Calculated properties

the gas-phase reaction CH3I → CH3 + I was studied in a collision-limit estimate on r2SCAN-D4//PBE0-D3(BJ) (remark: not checked against measurements), where its log10 of the upper limit to the high-pressure-limit rate constant (s⁻¹) at 200 °C equals -7.4, its log10 of the upper limit to the high-pressure-limit rate constant (s⁻¹) at 300 °C equals -3.2 and its log10 of the upper limit to the high-pressure-limit rate constant (s⁻¹) at 400 °C equals -0.3.
Within r2SCAN ΔSCF on r2SCAN+rVV10 geometries, a surface O atom (bonded to Si; accepting an H bond from N, accepting an H bond from O; 0.1 Å below the adsorbate-free surface's top heavy atom) beside reacted NEt3 (turned into C6H16N (with H from the slab, with no bond to the surface)) on amorphous SiO2 surface at a coverage of 4.1 OH per nm² (coverage 0.69 per nm²) (remark: its lab check passed, but had no case like this; one small patch, and a learned potential made the glass; the surface is metastable, as it has a lower form; other products may be lower) is found to have an O 1s core ionization energy (relative to the vacuum level of the surface with no adsorbate, calibrated using one experimental peak) of 535.87 eV, an O 1s chemical shift referenced to the substrate's own O 1s line of -2.34 eV, an O 1s core-level shift excluding final-state screening, relative to the same line of the substrate of -1.97 eV and a final-state contribution to the O 1s core-level shift relative to the substrate peak of -0.37 eV.
Nb-N bond breaking by aqueous HF etchant on surface-oxidized Nb nitride (surface cluster model NbO(OH)2-NHNbO(OH)2) (3 further explicit waters, etchant at 1 mol/L, a path on which the metal first binds the new group) was studied in LC-ωPBE-D3(BJ)/SMD//B3LYP-D4 (remark: this method missed its lab check; the metal has fewer neighbors than in many solids, so may react far more easily than its film; the metal may hold too few waters; ωB97M-V's barriers on metals are below measured ones; forms with a further bridge, which can be much lower, were left out), where its activation free energy at 25 °C (largest rise from the reactants or any earlier minimum) equals 43.6 kJ mol⁻¹ and its log10 of the Eyring rate constant per bond (s⁻¹) at 25 °C and 1 M etchant equals 5.2.
CH3CNHC* → CH3CNC* + H* on Ru(0001) was studied in rev-vdW-DF2, where its breaking N-H bond distance at the TS equals 1.53 Å, its magnitude of the TS imaginary frequency with the slab atoms held fixed equals 1118 cm-1, its net adsorbate charge at the transition state from Bader analysis equals -0.76 e and its zero-point energy correction to the forward activation energy equals -0.21 eV.
gaseous InMe3(C2H4) (name: (ethylene)trimethylindium) was studied in ωB97X-D3(BJ), where its vibrational zero-point energy equals 4.342 eV.
Within ωB97M-V//ωB97X-D3(BJ), the gas-phase dissociative ionization e⁻ + GaMe3(OH2) → GaMe2(OH2)⁺ + CH3 + 2 e⁻ (remark: not checked against measurements) is found to have a 0 K thermochemical limit for the reaction of 8.35 eV.
gaseous Ni(CO)3(PH3)⁻ (doublet, in loosely held pieces, anion of: tricarbonyl(phosphine)nickel) was studied in ωB97X-D3(BJ), where its Ni-C distance (min.) equals 1.767 Å and its interatomic distance d(Ni-P) equals 3.439 Å.
Within DD-r2SCAN, a Ni interstitial (Ni_i) in 4H-CSi [P63mc] (net spin 2 μB at charge +2 and 1 μB at charge +1, in a metastable form at charge +1) (remark: other motions may carry the capture; such barriers missed their lab check, and real ones can be far lower) is found to have a Marcus activation energy for electron capture by the defect in charge state +2 of 2.15 eV.